Simulation summary

Formula & Symmetry & Functional & Computed band gap [eV] \\
\hline
KNaZnO$_{2}$ & C2/c, No. 15 & DD-r2SCANH & 5.05 \\